{"formula": "ScReNi4", "sg": "F-43m", "xc": "MACE-MPA-0 (machine-learned potential)", "polycrystalline longitudinal sound velocity [km s⁻¹]": 5.174, "polycrystalline shear wave velocity [km s⁻¹]": 2.389, "Debye temperature from elastic wave velocities [K]": 341.3}
{"formula": "AlTa2Ti3W6", "sg": "Imm2", "xc": "PBEsol", "polycrystalline longitudinal sound velocity [km s⁻¹]": 4.690, "polycrystalline shear wave velocity [km s⁻¹]": 2.347, "Debye temperature from elastic wave velocities [K]": 311.3}
{"formula": "CHf2Ru6", "sg": "Fm-3m", "xc": "MACE-MPA-0 (machine-learned potential)", "polycrystalline longitudinal sound velocity [km s⁻¹]": 5.397, "polycrystalline shear wave velocity [km s⁻¹]": 2.682, "Debye temperature from elastic wave velocities [K]": 368.6}
{"formula": "CoCuGaSc", "sg": "F-43m", "xc": "SevenNet-0 (machine-learned potential)", "polycrystalline longitudinal sound velocity [km s⁻¹]": 4.415, "polycrystalline shear wave velocity [km s⁻¹]": 1.315, "Debye temperature from elastic wave velocities [K]": 184.8}